Computed values

Formula & Space group & Method & Result \\
\hline
BaCa3Ir & Pm-3m & DFT (r2SCAN) & absolute local spin moment on Ba including SOC 0.16 Bohr magnetons \\
EuNi2Sb2 & I4/mmm & DFT (r2SCAN) & absolute local spin moment on Eu including SOC 6.80 Bohr magnetons \\
Mn$_2$CsGeI$_8$ & C2/m & r2SCAN+U+rVV10 & absolute local spin moment on Mn including SOC 4.46 Bohr magnetons; total m$_s$ (with SOC) 9.09 μB per formula unit \\
Y6ReO12 & R-3 & DFT (r2SCAN) & absolute local spin moment on Re including SOC 0.41 Bohr magnetons; total m$_s$ (with SOC) 0.89 μB per formula unit \\
PtCoCl$_6$ & C2/c & r2SCAN+U+rVV10 & absolute local spin moment on Co including SOC 2.67 Bohr magnetons \\
NpKCsF$_6$ & P-31c & r2SCAN+U & absolute local spin moment on Np including SOC 2.45 Bohr magnetons; total m$_s$ (with SOC) 2.87 μB per formula unit \\
AlAm$_2$H$_7$ & C2/c & DFT (r2SCAN) & absolute local spin moment on Am including SOC 5.76 Bohr magnetons; total m$_s$ (with SOC) 13.70 μB per formula unit \\
NpNaCsCl$_6$ & P-31c & r2SCAN+U & absolute local spin moment on Np including SOC 2.73 Bohr magnetons; total m$_s$ (with SOC) 2.87 μB per formula unit \\
Nb$_2$CrTe$_2$Se$_4$ & P1 & r2SCAN+rVV10 & absolute local spin moment on Cr including SOC 2.83 Bohr magnetons \\
Pt$_6$MnHf & P4/mmm & DFT (r2SCAN) & absolute local spin moment on Mn including SOC 4.17 Bohr magnetons; total m$_s$ (with SOC) 4.96 μB per formula unit \\
FeCrSb & F-43m & DFT (r2SCAN) & absolute local spin moment on Cr including SOC 3.41 Bohr magnetons; absolute local spin moment on Fe including SOC 2.59 Bohr magnetons; total m$_s$ (with SOC) 1.08 μB per formula unit \\
CsPbVBr6 & C2 & r2SCAN+U+rVV10 & absolute local spin moment on V including SOC 1.86 Bohr magnetons; total m$_s$ (with SOC) 2.00 μB per formula unit \\